Computed values

Sc$_{2}$BiSbO$_{8}$ (No. 65)
functional: SevenNet-0 (machine-learned potential)
lowest optical phonon at the zone centre (negative if imaginary): 99.33 cm⁻¹

HfSnSe4 (P-3m1)
functional: PET-OMAD-S+D3(BJ) (machine-learned potential)
lowest optical phonon at the zone centre (negative if imaginary): 29.87 cm⁻¹

V$_{7}$Ru intermetallic (No. 229)
functional: MACE-MPA-0 (machine-learned potential)
lowest optical phonon at the zone centre (negative if imaginary): 166.8 cm⁻¹

yttrium tantalum germanide (YTaGe) (No. 129)
functional: MACE-MPA-0 (machine-learned potential)
lowest optical phonon at the zone centre (negative if imaginary): 97.26 cm⁻¹